Computed values

## free-standing ZrO2 slab (parent phase: tetragonal P42/nmc, orientation: (100), cation layers: 8), Miller indices referred to a 3.6 × 3.6 × 5.2 Å cell, under +3% biaxial strain, clean surfaces
one-shot HSE06 on r²SCAN+rVV10 orbitals and geometries results
remark: not checked against measurements; the film left that phase as it relaxed, and what it became depends on the search
surface excess energy per unit area, averaged over both sides and referenced to the equally strained crystal: 1.152 J/m2
formation energy from unstrained monoclinic (P21/c) bulk: 503.9 meV per cation

## free-standing Hf0.5Zr0.5O2 slab (parent phase: polar orthorhombic Pca21, orientation: (001), cation layers: 3), bare faces, alternately stacked Hf and Zr planes, polar direction parallel to c
r²SCAN+rVV10 results
remark: not checked against measurements; includes the effect of the field from its faces' net charge; it may have no barrier to the lower form; only metastable
slab energy in excess of the bulk crystal divided by the total area of both surfaces: 2.545 J/m2
energy measured from that of the bulk P21/c monoclinic structure: 1439.6 meV per cation
E_rel with respect to the lowest minimum located for this film: 432 meV per cation

## free-standing HfO2 slab (parent phase: polar orthorhombic Pca21, orientation: (101), cation layers: 8), polar c axis, coverage of 1 NH3 per 36 Å² on each face
LDA on r²SCAN+rVV10 geometries results
remark: not checked against measurements; includes the effect of the field from its faces' net charge; it may have no barrier to the lower form; only metastable
slab energy in excess of the bulk crystal and free NH3 at 0 K, divided by the total area of both surfaces: 1.328 J/m2
formation energy relative to monoclinic P21/c bulk and gas-phase NH3 at 0 K: 425.6 meV per cation
ΔE_ads per NH3 vs. the bare slab (exothermic if negative): -1.995 eV